Task: estimate the r²SCAN result for GaAl3N2SbAs [Cm].
Answer: average DOS within approximately ±0.4 eV of the Fermi level 0.241 states/eV per atom

Q: What does HSE give for Ba4Zn2As2BiSb [Pm]?
A: The mean atomic volume is 36 Å³ per atom.

Task: estimate the r²SCAN result for a neutral Ga vacancy in Nb2GaC [R3m] (28-atom cell).
Answer: average DOS within approximately ±0.4 eV of the Fermi level 0.419 states/eV per atom

Task: estimate the r²SCAN+D3(BJ) result for Zr2Sn3S7Se3 [Cm].
Answer: mean atomic volume 24 Å³ per atom

Q: What does r²SCAN give for a neutral O vacancy (next to 2 Al, 1 V and 1 Zn) in ZnVAlO4 [Imma] (28-atom cell, from the pure elements)?
A: The E_form is 5.8 eV.

Q: What does GGA-PBEsol give for Al5Ni3Pt2 [P4/mmm]?
A: The average DOS within approximately ±0.4 eV of the Fermi level is 0.403 states/eV per atom.

Task: estimate the HSE result for neutral Co on the Pt site (Co_{Pt}) in NiPtCo2Fe2 [P3m1] (vs. pure elements, 36 atoms/cell) (remark: doubtful: it includes the strain energy of another functional's geometry).
Answer: E_form 0.0 eV

Q: What does r²SCAN give for a neutral Ca-on-Ni antisite in CaNi4Au8 [C2/m] (26-atom cell, from the pure elements)?
A: The E_form is -0.1 eV.

Q: What does r²SCAN+D3(BJ) give for neutral interstitial Li (Li_{i}) in Sn4S4Se3Te [Pm] (24 atoms/cell)?
A: The average DOS within approximately ±0.4 eV of the Fermi level is 0.173 states/eV per atom.

Q: What does HSE give for ZnBeSeTe [R3m]?
A: The computed largest gap near EF is 2.413 eV and the computed E_gap (HOMO-LUMO) is 2.413 eV.

Q: What does LDA give for Zn2HgCdS4 [I-4]?
A: The mean atomic volume is 21 Å³ per atom.

Q: What does LDA give for a neutral Sc-site vacancy (V_{Sc}) in Sc2CS [R-3m] (28 atoms/cell)?
A: The average DOS within approximately ±0.4 eV of the Fermi level is 0.409 states/eV per atom.

Task: estimate the r²SCAN result for 4H-silver(11-20) [P63/mmc] (7.2-Å-thick slab) (remark: doubtful).
Answer: work function φ 4.1 eV
Measurements on Ag (phase not stated) find a work function of 4.43 eV (approximate, surface-state dependent, photoelectric effect).

Task: estimate the MACE-MPA-0 (machine-learned potential) result for S-site I (I_{S}) (site 1 of 3) in CdPb5S3Se3 [Pmm2] (substitution level 1/6).
Answer: energy of substitution 0.2 eV

Task: estimate the r²SCAN+SOC result for neutral Zr on the Te site (Zr_{Te}) (next to 2 Ti and 1 Zr) in a sheet of TiZr2Te6 (vs. pure elements, 27 atoms/cell) (remark: doubtful: it includes the strain energy of another functional's geometry).
Answer: E_form 2.7 eV

Q: What does r²SCAN give for neutral Co on the Ni site (Co_{Ni}) in NiCoMo2 [P4/mmm] (32 atoms/cell)?
A: The average DOS within approximately ±0.4 eV of the Fermi level is 0.760 states/eV per atom, the DOS spin polarization near EF is 11.15 %, the total magnetic moment per cell is 7.197 Bohr magnetons and the maximum site-projected spin moment is 1.229 Bohr magnetons.

Task: estimate the optB88-vdW result for a neutral La-site vacancy (V_{La}) (next to 8 Ge and 8 Pd) in Pd4La2Ge3As [P4mm] (30 atoms/cell).
Answer: average DOS within approximately ±0.4 eV of the Fermi level 0.535 states/eV per atom

Q: What does HSE give for Se-site P (P_{Se}) (site 2 of 2) in Al2Cu2Se3Te [C2] (substitution level 1/12)?
A: The computed largest gap near EF is 1.925 eV and the computed E_gap (HOMO-LUMO) is 0.000 eV.

Task: estimate the HSE result for In-site Zn (Zn_{In}) (site 1 of 4) in Ga3In4Sb7 [Cm] (substitution level 1/12).
Answer: energy of substitution 0.4 eV

Task: estimate the MS-B86bl result for Pt3Mo(110) [Pmmm] (9.0-Å-thick slab).
Answer: average DOS within approximately ±0.2 eV of the Fermi level 0.906 states/eV per atom

Task: estimate the GGA-PBEsol result for a neutral Al-site vacancy (V_{Al}) (site 1 of 2) in ordered Ga0.25Al0.75N [I-42m] (40 atoms/cell).
Answer: total magnetic moment per cell 3 Bohr magnetons and maximum site-projected spin moment 0.481 Bohr magnetons

Task: estimate the HSE result for the (100) surface of InGa2Al3P6 [C2] (17.6 Å film).
Answer: computed minimum direct band gap 1.850 eV

Task: estimate the PET-OMAD-S (machine-learned potential) result for Cu2YLiP2(10-10) [P-3m1] (13.6-Å-thick slab).
Answer: surface formation energy 1.6 J m-2

Task: estimate the HSE result for Cu-site Pb (Pb_{Cu}) (site 2 of 3) in AlGaCu2O4 [Imm2] (substitution level 1/8).
Answer: computed E_gap (HOMO-LUMO) 0.000 eV

Task: estimate the GGA-PBEsol result for the (010) surface of CsZnAs [C2/m] (8.3 Å film).
Answer: surface formation energy 0.5 J m-2

Q: What does rVV10 give for a 2D sheet of PtSe2Br2 [C2/m] (layer count 2)?
A: The E_vac − E_CBM is 5.4 eV.

Task: estimate the GGA-PBEsol result for TlFe2Se2(100) [I4/mmm] (7.2-Å-thick slab).
Answer: average DOS within approximately ±0.2 eV of the Fermi level 0.683 states/eV per atom, DOS spin polarization near EF -43.19 % and maximum site-projected spin moment 2.577 Bohr magnetons

Q: What does HSE give for ordered Sb2Se0.5Te2.5(100) [Imm2] (8.7-Å-thick slab)?
A: The work function φ is 4.2 eV.

Q: What does HSE give for a neutral Cu-site vacancy (V_{Cu}) in CuAuPt4 [P4/mmm] (vs. pure elements, 24 atoms/cell) (remark: doubtful: it includes the strain energy of another functional's geometry)?
A: The E_form is 1.8 eV.

Q: What does HSE give for O-site S (S_{O}) (3-fold site) in PdTeO3 [P21/m] (substitution level 1/18)?
A: The computed largest gap near EF is 2.184 eV and the computed E_gap (HOMO-LUMO) is 2.184 eV.

Q: What does r²SCAN+SOC give for AgCu6 [R-3]?
A: The average DOS within approximately ±0.2 eV of the Fermi level is 0.297 states/eV per atom.

Q: What does HSEsol give for PdVTi3Si3 [Pm]?
A: The average DOS within approximately ±0.4 eV of the Fermi level is 0.645 states/eV per atom.